According to LDA, CdCaTe2 (P4/mmm) has an elastic constant C13 of 24.65 GPa, an elastic constant C33 of 103.3 GPa, an elastic constant C44 of 13.48 GPa, a Poisson's ratio (Hill average) of 0.306, a longitudinal speed of sound in a polycrystal of 3.722 km/s and a transverse speed of sound in a polycrystal of 1.970 km/s.